Simulation summary

Crystal  Symmetry  Functional  Remark  Net moment [μB/atom]
Ge2Se3  P21/c  r2SCAN+rVV10  -  0.0
Cs3AuGe4  Pmmn  DFT-r2SCAN  -  0.0
AgMg2InSe4  Pmn21  r2SCAN+rVV10  -  0.0
ZrMn4Si2  P42/mnm  DFT-r2SCAN  -  0.0
Ti4Mn3Pt  Pmmm  DFT-r2SCAN  -  0.1
Fe2Ga  Pnma  DFT-r2SCAN  -  1.7
Mo3B2  P4/mbm  DFT-r2SCAN  -  0.0
Mn(C4H4N8)(OH)2·4H2O  P-1  r2SCAN+rVV10  -  0.1
InNbO3  R3m  DFT-r2SCAN  -  0.0
MnPd3O8  R-3m  DFT-r2SCAN  -  0.0
Hf3Ge2  P4/mbm  DFT-r2SCAN  -  0.0
SrNb2O6  Pbcn  DFT-HSE06  -  0.0
MgTi2(PO4)3  R-3c  DFT-HSE06  the magnetic order is undecided  0.1
LiPtBi  F-43m  MS2  -  0.0
Ge3Te4  R-3m  DFT-r2SCAN  -  0.0
Zn3Al2S6  R3  DFT-r2SCAN  -  0.0
iron(II) oxide  Immm  r2SCAN+U  the magnetic order is undecided  0.0
Mn2Sn3O8  C2/m  DFT-r2SCAN  -  0.0
B4COCl6  Pnma  rev-vdW-DF2  -  0.0
Zr3Pd4Sb4  I-42m  DFT-r2SCAN  -  0.0
Na2TaH6  P-62m  DFT-r2SCAN  -  0.0
Nb4VO12  P1  r2SCAN+U  the magnetic order is undecided  0.1
InAlTe3  Cc  HSEsol  -  0.0
Y2CuO4  Cmce  r2SCAN+U  -  0.0